Simulation summary

compound & case & functional & remark & result \\
\hline
α-cristobalite SiO$_2$(101) slab bearing 4.9 single silanols (≡Si-OH) per square nanometer of surface & band of the bend of OH bonded to Si (mixed with the Si-O stretch of OH bonded to Si; motion of the slab's own bonds; the lower in wavenumber of 2 such; one mode per cell) at the reacting site before the step Hf-O-H* + SiMe3(NMe2) → Hf-O-SiMe3* + HNMe2 (earlier: HfCl4 binds at O-H and loses Cl as HCl, then H2O replaces the grafted group's Cl with OH, releasing HCl (three times)), 1.6 nm² cell & DFT-PBEsol & such values missed their lab check in r2SCAN+rVV10 & harmonic vibrational wavenumber ν̃ 990 cm-1 \\
m-hafnium oxide & magnesium incorporated on the hafnium sublattice adjacent to tungsten incorporated on the hafnium sublattice, charge -1, spin 1/2, about C1 symmetry, nucleus: O with 1 W at 1.86 Å, 1 Hf at 2.09 Å and 1 Mg at 2.30 Å, 1.86 Å from the atom with the most spin & DFT-HSE06 & - & oxygen-17 hyperfine interaction tensor eigenvalue closest to zero 5.07 MHz; ¹⁷O principal hyperfine coupling constant (middle by magnitude) 9.71 MHz; ¹⁷O A-tensor eigenvalue of largest magnitude -11.3 MHz; core contribution to the ¹⁷O Fermi contact term 1.86 MHz \\